First-principles data

[r2SCAN+rVV10] one Cs atom on free-standing monolayer 1H-MoS2 with one S vacancy in the upper face, where it lands from above: atoms-in-molecules (AIM) charge on Cs = 0.88 e, Cs magnetic moment (Hirshfeld) = 0.01 μ_B, total spin moment M_tot = 1 μ_B, closest Cs–S distance = 3.67 Å, closest Cs–Mo distance = 4.07 Å
[rev-vdW-DF2] lone cesium atom on a free-standing one-layer 1H-TaS₂ membrane with one missing S atom in the top face, where it lands from above: atoms-in-molecules (AIM) charge on Cs = 0.88 e, Cs magnetic moment (Hirshfeld) = 0.00 μ_B, total spin moment M_tot = 0 μ_B, closest Cs–S distance = 3.78 Å, closest Cs–Ta distance = 4.24 Å
[r2SCAN+rVV10] Cs single atom + V_Se(top) in free-standing 1T-PtSe₂ monolayer, where it lands from below: atoms-in-molecules (AIM) charge on Cs = 0.88 e, Cs magnetic moment (Hirshfeld) = 0.00 μ_B, total spin moment M_tot = 1 μ_B, closest Cs–Se distance = 3.44 Å
[r2SCAN+rVV10] Cs adatom on substrate-free graphene with a V2 (divacancy) defect, where it lands: atoms-in-molecules (AIM) charge on Cs = 0.88 e, Cs magnetic moment (Hirshfeld) = 0.00 μ_B, total spin moment M_tot = 0 μ_B, closest Cs–C distance = 3.23 Å
[DFT (r2SCAN)] an extra Cs atom in fluorosilicate glass (SiOF) with 7% F, charge +1, mean over cells (remark: the glass is a bond-switching model): Bader charge of Cs in the initial state of the migration = 0.95 e, M_tot (initial state of migration) = 0 μ_B, first-neighbor distance of Cs at the starting point of the migration path = 3.03 Å, host strain energy at the start of the migration path = 0.19 eV
[r2SCAN+rVV10] Cs single atom + V_S(top) in free-standing 1T-PtS₂ monolayer, where it lands from above: atoms-in-molecules (AIM) charge on Cs = 0.88 e, Cs magnetic moment (Hirshfeld) = 0.01 μ_B, total spin moment M_tot = 1 μ_B, closest Cs–Pt distance = 3.72 Å
[DFT (r2SCAN)] interstitially incorporated Cs in amorphous InGaZnO₄, charge +1, mean over cells (remark: a learned potential made the glass): Bader charge of Cs in the initial state of the migration = 0.82 e, M_tot (initial state of migration) = 0 μ_B, first-neighbor distance of Cs at the starting point of the migration path = 2.74 Å, host strain energy at the start of the migration path = 1.76 eV